DFT results

Q: What does WC give for the (100) surface of Pt₂GeSi in #31 (5.5 Å slab)?
A: The DOS within ~0.2 eV of EF is 0.451 states/eV per atom.

Q: What does DFT-PBE give for a film with its surfaces parallel to the (110) planes of MgO (about 10 Å thick, with nickel in place of the outermost magnesium)?
A: The DOS within ~0.2 eV of EF is 0.248 states/eV per atom, the degree of spin polarisation around EF is -94.91 % and the maximum spin magnetic moment on a single atom is 1.503 μB.

Task: estimate the DFT-PBE result for the (100) surface of Si₂CGe in #115 (8.7 Å slab).
Answer: DOS within ~0.2 eV of EF 0.201 states/eV per atom

Q: What does DFT (LDA) give for the (100) surface of MgPb in #51 (13.3 Å slab) (remark: doubtful: the k-mesh, or the interpolation on it, may be too coarse)?
A: The DOS within ~0.2 eV of EF is 0.401 states/eV per atom.

Task: estimate the DFT-r2SCAN result for TaMoCN in P-6m2.
Answer: DOS within ~0.2 eV of EF 0.450 states/eV per atom

Task: estimate the DFT-PBE result for Pt₃Pd₂ in #166.
Answer: DOS within ~0.2 eV of EF 1.783 states/eV per atom

Task: estimate the DFT-PBEsol result for a (110) film of SrAg2 (about 8 Å thick, with Zn for the outermost Ag) (remark: doubtful).
Answer: DOS within ~0.2 eV of EF 0.499 states/eV per atom

Task: estimate the SCC-DFTB (tight binding) result for the (001) surface of face-centered cubic Ag (4.0 Å slab).
Answer: DOS within ~0.2 eV of EF 0.376 states/eV per atom

Task: estimate the DFT-PBE result for the (010) surface of Pt₂AgCu₄Al₃ in #8 (4.2 Å slab) (remark: doubtful).
Answer: DOS within ~0.2 eV of EF 0.337 states/eV per atom

Task: estimate the DFT-r2SCAN result for the (11-20) surface of HfNbC₂ in #187 (9.6 Å slab).
Answer: DOS within ~0.2 eV of EF 0.604 states/eV per atom

Task: estimate the DFT-PBE result for InBP2 in R3m.
Answer: DOS within ~0.2 eV of EF 0.079 states/eV per atom

Task: estimate the DFT-PBEsol result for the (110) surface of CuZnO2 in Pmma (5.9 Å film).
Answer: DOS within ~0.2 eV of EF 0.681 states/eV per atom

Task: estimate the DFT-PBE result for MgLaAuAl in #216.
Answer: DOS within ~0.2 eV of EF 0.437 states/eV per atom, mean magnitude of the group velocity on the Fermi surface 6.718 10⁵ m/s, isotropic shear modulus μ (Hill approximation) 16.41 GPa, polycrystalline Young's modulus (Hill) 45.24 GPa, single-crystal elastic constant C11 79.69 GPa and single-crystal elastic constant C12 52.93 GPa

Task: estimate the DFT-r2SCAN result for Nb₅CN₄ in #87.
Answer: DOS within ~0.2 eV of EF 0.367 states/eV per atom

Task: estimate the DFT-PBEsol result for MoRu in #187.
Answer: DOS within ~0.2 eV of EF 0.902 states/eV per atom and mean magnitude of the group velocity on the Fermi surface 5.061 10⁵ m/s

Task: estimate the DFT-r2SCAN result for ThCo₂Si₂ in #139.
Answer: DOS within ~0.2 eV of EF 0.578 states/eV per atom, degree of spin polarisation around EF 21.72 % and maximum spin magnetic moment on a single atom 0.714 μB